| Formula | Symmetry | Theory | Result |
|---|---|---|---|
| CsNaOsO4 | I-4 | r2SCAN | Na quadrupolar coupling constant C_Q (absolute value) 0.124 MHz; frequency of the uppermost Na NQR line 0.062 MHz; O-site V_zz 8.07 ×10²¹ V/m²; η_Q(O) 0.55; O quadrupolar coupling constant C_Q (absolute value) 5.00 MHz; frequency of the uppermost O NQR line 1.42 MHz |
| monoclinic Zn2Ba3Sb2As2 | C2/m | r2SCAN+rVV10 | solar energy absorption of an opaque layer 65 %; T_lum (film thickness 10 nm) 33 %; spectral width of the indefinite-permittivity range 0.27 eV; interband ε_2 averaged over 800–2500 nm 1.8 |
| tetragonal MnCd4Te4Se | I-4 | r2SCAN+rVV10 shifted to the HSE06 gap | long-wavelength refractive index 2.62; ion-clamped dielectric constant 6.84; n(589 nm) 2.98; optical anisotropy Δn in the long-wavelength limit 0.006; double refraction for 589 nm light 0.022; threshold energy for direct absorption of 1 per micrometer 1.88 eV |
| tetragonal AlInCu2Pd2Zr2 | P-4m2 | r2SCAN | spectral width of the indefinite-permittivity range 0.00 eV; interband ε_2 averaged over 800–2500 nm 28 |